First-principles data

amorphous SiO2 containing one OH for every six silicon atoms (simulated as Si36O75H6), one CO2 molecule, min.-energy site, 1 cell, d(center–nearest atom) = 3.02 Å in pristine glass, min. contact d(O···O) = 2.99 Å
functional: r2SCAN on r2SCAN+rVV10 geometries
remark: not checked against measurements; the glass is a bond-switching model
solution energy (from the free gas, negative if bound): -0.23 eV

extra ruthenium atom in organosilicate glass (SiCOH) with one methyl group per three Si, charge state 0, averaged over the lowest-energy site in each cell
functional: PBEsol on r2SCAN geometries
remark: not checked against measurements; the glass is a bond-switching model; this method may prefer other sites
solution energy (against bulk Ru): 4.60 eV
solution energy (against a free Ru atom): -3.17 eV

ruthenium aluminide in Pm-3m, oxygen trapped by the aluminum vacancy, O coordinated by 2 Al and 2 Ru, one Ru displaced from its site onto the Al sublattice, vacancy formation energy included, O referenced to O2 gas and removed Al to elemental Al
functional: r2SCAN
remark: not checked against measurements
solution energy (without zero-point energy): 2.08 eV
solution energy (with zero-point energy): 2.10 eV

an extra Bi atom in amorphous Si3N4, charge -1, Fermi level at mid-gap, mean over cells' lowest sites
functional: HSE06 on r2SCAN geometries
remark: not checked against measurements; a learned potential made the glass; the guest binds to a flaw of the glass in some cells
solution energy (against a free Bi atom): 2.09 eV

iridium in Fm-3m, substitutional Fe (FeIr)
functional: PBEsol on r2SCAN geometries
remark: not checked against measurements
solution energy (against bulk Fe): -0.35 eV

aluminum interstitial in amorphous Na2Si2O5, total charge +3, EF halfway between the band edges, sample mean over cells with the metal at each cell's lowest-energy site
functional: DD-PBE0 on r2SCAN geometries
remark: not checked against measurements; a learned potential made the glass
solution energy (against a free Al atom): -9.02 eV

IrAl in Pm-3m, nitrogen trapped by the iridium vacancy, N coordination: 4 Al + 1 Ir, incl. E_f of the Ir vacancy, μ_N from N2(g), μ_Ir from elemental Ir
functional: r2SCAN+rVV10 on rescaled r2SCAN geometries
remark: not checked against measurements; the real crystal is probably full of vacancies, unlike this ideal one
solution energy (without zero-point energy): 1.44 eV
solution energy (with zero-point energy from r2SCAN): 1.47 eV

a-SiOₓ, x = 1.5, with a single Ca interstitial, total charge +2, EF halfway between the band edges, sample mean over cells with the metal at each cell's lowest-energy site
functional: r2SCAN+rVV10 on r2SCAN geometries
remark: not checked against measurements; the glass is a bond-switching model; the glass settled further in some cells
solution energy (against bulk Ca): -0.51 eV
solution energy (against a free Ca atom): -2.75 eV

titanium disilicide in Fddd, phosphorus trapped by the silicon vacancy, P with 5 Ti and 9 Si neighbors, incl. vacancy formation, μ_P from PH3 with H2 released, μ_Si from pure Si
functional: r2SCAN+rVV10 on rescaled r2SCAN geometries
remark: not checked against measurements
solution energy (without zero-point energy): -0.65 eV
solution energy (with zero-point energy from r2SCAN): -0.84 eV

aluminum interstitial in amorphous W50Si20N30, relaxed from the largest voids, site-averaged
functional: r2SCAN
remark: not checked against measurements; a learned potential made the glass; the glass settled further at some sites
solution energy (against bulk Al): -0.23 eV

zinc interstitial in amorphous LaAlO3, charge state 0, averaged over the lowest-energy site in each cell
functional: r2SCAN
remark: not checked against measurements; a learned potential made the glass
solution energy (against bulk Zn): 1.58 eV
solution energy (against a free Zn atom): 0.10 eV

an extra Na atom in amorphous SiO2 of low density, charge 0, mean over cells' lowest sites
functional: DD-PBE0 on r2SCAN geometries
remark: not checked against measurements; the glass is a bond-switching model; charge or spin leaves the guest in some cells
solution energy (against a free Na atom): 0.13 eV